First-principles data

HSE06 on r2SCAN geometries gives a Zn atom (bonded to 4 O; 2.57 Å from the defect) at interstitial H (charge +1; as a hydroxyl; nearest metals Ga at 2.4 Å, Zn at 2.4 Å, Zn at 2.6 Å, In at 2.6 Å and In at 2.7 Å) in amorphous In-Ga-Zn oxide (In:Ga:Zn = 3:2:1) (remark: such values missed their lab check; a learned potential made the glass) a ⁶⁷Zn quadrupolar coupling constant C_Q of 32.6 MHz.
HSE06 on r2SCAN geometries gives a Zn atom (bonded to 3 O; to 4 O without the defect; 1.74 Å from the defect) at an O vacancy (charge 0; the missing O was bonded to 1 In, 1 Ga and 2 Zn; nearest metals Ga at 1.6 Å, Zn at 1.7 Å, In at 2.1 Å, Zn at 2.6 Å and Ga at 3.3 Å) in amorphous In-Ga-Zn oxide (In:Ga:Zn = 1:1:4) (remark: such values missed their lab check; a learned potential made the glass) a ⁶⁷Zn quadrupolar coupling constant C_Q of -13.1 MHz.
LAK on r2SCAN geometries predicts that a Zn atom (neighbours O at 2.02, 2.05, 2.07, 2.11 and 2.42 Å; H at 1.85 Å; nearest metal Ga at 2.82 Å; 1.85 Å from the defect) at interstitial H (charge -1; as H on metal; nearest metals Zn at 1.9 Å, Ga at 2.0 Å, In at 2.1 Å, In at 3.1 Å and In at 3.1 Å) in amorphous multicomponent oxide with In, Ga and Zn cations in a mole ratio of 10:1:1 (remark: such values missed their lab check; a learned potential made the glass; usually not the lowest form at this charge) has a ⁶⁷Zn quadrupolar coupling constant C_Q of 17.6 MHz and a quadrupolar asymmetry of 0.67.
DFT (r2SCAN) predicts that a Zn atom (bonded to 4 O; 3.81 Å from the defect) at an O vacancy holding one H (charge +1; as H on metal; the missing O was bonded to 4 Zn; nearest metals Zn at 1.6 Å, Zn at 2.0 Å, Zn at 2.1 Å, Zn at 2.9 Å and Zn at 3.5 Å) in amorphous Ga-Zn oxide (Ga:Zn = 1:5) (remark: such values missed their lab check; a learned potential made the glass) has a ⁶⁷Zn quadrupolar coupling constant C_Q of 28.1 MHz and a quadrupolar asymmetry of 0.41.
DFT (r2SCAN) gives a Zn atom (bonded to 4 O; to 5 O without the defect; 3.60 Å from the defect) at an O vacancy with one H 2.0 Å away (charge -1; as H on metal; the missing O was bonded to 3 Ga; the metals nearest to the vacant site are Ga at 1.2 Å, Ga at 1.5 Å, Ga at 2.9 Å, Ga at 3.3 Å and Ga at 3.5 Å) in amorphous gallium-zinc oxide (5:1 Ga:Zn) (remark: such values missed their lab check; a learned potential made the glass; metals trap two of the electrons; includes a lasting rearrangement of the glass) a ⁶⁷Zn quadrupolar coupling constant C_Q of 24.8 MHz and a quadrupolar asymmetry of 0.58.
r2SCAN with semicore states predicts that a Zn atom (bonded to 4 O at 1.91 to 2.11 Å) (the lower in coupling of 2 such) in amorphous gallium-zinc oxide (1:2 Ga:Zn) (non-defective cell, melt-quench realization 5) (remark: such values missed their lab check; a learned potential made the glass) has a ⁶⁷Zn quadrupolar coupling constant C_Q of -18.7 MHz.
LAK on r2SCAN geometries gives a Zn atom (bonded to 4 O at 1.96 to 1.99 Å) in amorphous multicomponent oxide with In, Ga and Zn cations in a mole ratio of 1:3:6 (non-defective cell, melt-quench realization 6) (remark: such values missed their lab check; a learned potential made the glass) a ⁶⁷Zn quadrupolar coupling constant C_Q of 23.6 MHz.
LAK on r2SCAN geometries predicts that a Zn atom (bonded to 4 O; 2.64 Å from the defect) at an O vacancy holding one H (charge -1; as H on metal; the missing O was bonded to 4 Zn; nearest metals Zn at 1.7 Å, Zn at 1.8 Å, Zn at 1.9 Å, Zn at 2.1 Å and Zn at 3.2 Å) in amorphous In-Zn oxide (In:Zn = 1:5) (remark: such values missed their lab check; a learned potential made the glass; it may ionize in a larger cell; metals trap two of the electrons, and in HSE06 such forms are almost never as stable as charge +1) has a ⁶⁷Zn quadrupolar coupling constant C_Q of 17.3 MHz.
DFT (r2SCAN) gives a Zn atom (bonded to 4 O; 2.74 Å from the defect) at interstitial H (charge -1; as a hydroxyl; nearest metals Zn at 2.3 Å, In at 2.5 Å, Zn at 2.5 Å, Zn at 2.7 Å and In at 3.0 Å) in amorphous In-Zn oxide (In:Zn = 1:1) (remark: such values missed their lab check; a learned potential made the glass; it may ionize in a larger cell; metals trap two of the electrons, and in HSE06 such forms are almost never as stable as charge +1; includes a lasting rearrangement of the glass) a ⁶⁷Zn quadrupolar coupling constant C_Q of 28.6 MHz and a quadrupolar asymmetry of 0.77.
DFT (r2SCAN) gives a Zn atom (bonded to 4 O; 3.67 Å from the defect) at an O vacancy with one H 2.5 Å away (charge -1; as H on metal; the missing O was bonded to 2 In, 1 Ga and 1 Zn; the metals nearest to the vacant site are In at 1.8 Å, In at 1.9 Å, Ga at 2.3 Å, Zn at 2.5 Å and Zn at 3.7 Å) in amorphous multicomponent oxide with In, Ga and Zn cations in a mole ratio of 1:3:2 (remark: such values missed their lab check; a learned potential made the glass; metals trap two of the electrons, and in HSE06 such forms are almost never as stable as charge +1) a ⁶⁷Zn quadrupolar coupling constant C_Q of 21.5 MHz and a quadrupolar asymmetry of 0.79.
HSE06 on r2SCAN geometries gives a Zn atom (bonded to 4 O; 2.89 Å from the defect) at interstitial H (charge +1; as a hydroxyl; nearest metals In at 2.6 Å, In at 2.6 Å, In at 2.7 Å, Zn at 2.8 Å and Zn at 2.9 Å) in amorphous In-Zn oxide (In:Zn = 2:1) (remark: such values missed their lab check; a learned potential made the glass) a ⁶⁷Zn quadrupolar coupling constant C_Q of 29.2 MHz.
LAK on r2SCAN geometries gives a Zn atom (bonded to 4 O at 1.90 to 1.99 Å) (the higher in coupling of 2 such) in amorphous indium-zinc oxide (1:2 In:Zn) (non-defective cell, melt-quench realization 5) (remark: such values missed their lab check; a learned potential made the glass) a ⁶⁷Zn quadrupolar coupling constant C_Q of 14.2 MHz.
r2SCAN with semicore states gives a Zn atom (bonded to 5 O at 1.91 to 2.50 Å) in amorphous multicomponent oxide with In, Ga and Zn cations in a mole ratio of 1:4:1 (non-defective cell, melt-quench realization 7) (remark: such values missed their lab check; a learned potential made the glass) a ⁶⁷Zn quadrupolar coupling constant C_Q of -30.4 MHz.
HSE06 on r2SCAN geometries predicts that a Zn atom (bonded to 4 O; 3.23 Å from the defect) at an O vacancy (charge +2; the missing O was bonded to 2 Ga and 2 Zn; nearest metals Ga at 2.1 Å, Zn at 2.2 Å, Zn at 2.4 Å, Ga at 2.4 Å and Zn at 3.2 Å) in amorphous multicomponent oxide with In, Ga and Zn cations in a mole ratio of 2:1:3 (remark: such values missed their lab check; a learned potential made the glass) has a ⁶⁷Zn quadrupolar coupling constant C_Q of 25.2 MHz.
r2SCAN with semicore states predicts that a Zn atom (bonded to 4 O at 1.93 to 2.09 Å) in amorphous multicomponent oxide with In, Ga and Zn cations in a mole ratio of 3:1:1 (non-defective cell, melt-quench realization 8) (remark: such values missed their lab check; a learned potential made the glass) has a ⁶⁷Zn quadrupolar coupling constant C_Q of 31.8 MHz.
HSE06 on r2SCAN geometries gives a Zn atom (bonded to 4 O; 3.81 Å from the defect) at an O vacancy with one H 2.1 Å away (charge -1; as H on metal; the missing O was bonded to 1 Ga and 3 Zn; the metals nearest to the vacant site are Ga at 1.7 Å, Zn at 1.8 Å, Zn at 2.0 Å, Zn at 2.6 Å and Zn at 2.7 Å) in InGaZnO<sub>4</sub> (amorphous, quench rate = 270 K/ps) (remark: such values missed their lab check; a learned potential made the glass; it may ionize in a larger cell; metals trap two of the electrons, and in HSE06 such forms are almost never as stable as charge +1; includes a lasting rearrangement of the glass) a ⁶⁷Zn quadrupolar coupling constant C_Q of 31.0 MHz.
LAK on r2SCAN geometries gives a Zn atom (bonded to 3 O; to 4 O without the defect; 1.88 Å from the defect) at an O vacancy (charge 0; the missing O was bonded to 1 Ga and 3 Zn; nearest metals Zn at 1.5 Å, Zn at 1.6 Å, Zn at 1.9 Å, Ga at 1.9 Å and Zn at 3.7 Å) in amorphous Ga-Zn oxide (Ga:Zn = 1:1) (remark: such values missed their lab check; a learned potential made the glass) a ⁶⁷Zn quadrupolar coupling constant C_Q of -23.0 MHz.
LAK on r2SCAN geometries gives a Zn atom (bonded to 4 O at 1.90 to 2.03 Å) (the higher in coupling of 2 such) in amorphous indium-zinc oxide (1:3 In:Zn) (non-defective cell, melt-quench realization 7) (remark: such values missed their lab check; a learned potential made the glass; the sign means little, as η is near 1) a ⁶⁷Zn quadrupolar coupling constant C_Q of 17.1 MHz.
LAK on r2SCAN geometries gives a Zn atom (bonded to 4 O at 1.88 to 2.01 Å) in amorphous Ga-Zn oxide (Ga:Zn = 2:1) (defect-free, quenched sample 7) (remark: such values missed their lab check; a learned potential made the glass) a ⁶⁷Zn quadrupolar coupling constant C_Q of -27.3 MHz.
LAK on r2SCAN geometries gives a Zn atom (bonded to 4 O; 3.80 Å from the defect) at an O vacancy with one H 3.5 Å away (charge -1; as H on metal; the missing O was bonded to 1 In and 2 Ga; the metals nearest to the vacant site are In at 1.5 Å, Ga at 1.7 Å, In at 2.6 Å, Ga at 2.9 Å and Ga at 3.2 Å) in amorphous multicomponent oxide with In, Ga and Zn cations in a mole ratio of 1:2:1 (remark: such values missed their lab check; a learned potential made the glass; metals trap two of the electrons, and in HSE06 such forms are almost never as stable as charge +1) a ⁶⁷Zn quadrupolar coupling constant C_Q of -13.1 MHz.
r2SCAN with semicore states predicts that a Zn atom (bonded to 4 O at 1.95 to 2.05 Å) in amorphous In-Zn oxide (In:Zn = 5:1) (defect-free, quenched sample 7) (remark: such values missed their lab check; a learned potential made the glass) has a ⁶⁷Zn quadrupolar coupling constant C_Q of 22.0 MHz.
DFT (r2SCAN) gives a Zn atom (bonded to 3 O; to 4 O without the defect; 1.57 Å from the defect) at an O vacancy with one H 3.1 Å away (charge -1; as H on metal; the missing O was bonded to 1 Ga and 2 Zn; the metals nearest to the vacant site are Zn at 1.6 Å, Ga at 1.6 Å, Zn at 2.2 Å, Zn at 2.6 Å and In at 3.3 Å) in amorphous In-Ga-Zn oxide (In:Ga:Zn = 2:1:1) (remark: such values missed their lab check; a learned potential made the glass; the structure isn't a minimum in HSE06; it may ionize in a larger cell; metals trap two of the electrons, and in HSE06 such forms are almost never as stable as charge +1) a ⁶⁷Zn quadrupolar coupling constant C_Q of 29.3 MHz and a quadrupolar asymmetry of 0.67.
r2SCAN with semicore states gives a Zn atom (bonded to 4 O at 1.95 to 2.05 Å) in amorphous multicomponent oxide with In, Ga and Zn cations in a mole ratio of 1:1:2 (non-defective cell, melt-quench realization 8) (remark: such values missed their lab check; a learned potential made the glass) a ⁶⁷Zn quadrupolar coupling constant C_Q of -21.9 MHz.
DFT (r2SCAN) gives a Zn atom (neighbours O at 1.92, 2.00 and 2.02 Å; H at 1.63 Å; nearest metal In at 3.05 Å; 1.63 Å from the defect) at an O vacancy holding one H (charge +1; as H on metal; the missing O was bonded to 3 In and 1 Zn; nearest metals In at 1.8 Å, Zn at 2.0 Å, In at 2.2 Å, Ga at 3.5 Å and Zn at 3.7 Å) in amorphous multicomponent oxide with In, Ga and Zn cations in a mole ratio of 2:1:2 (remark: such values missed their lab check; a learned potential made the glass; includes a lasting rearrangement of the glass) a ⁶⁷Zn quadrupolar coupling constant C_Q of 17.6 MHz and a quadrupolar asymmetry of 0.75.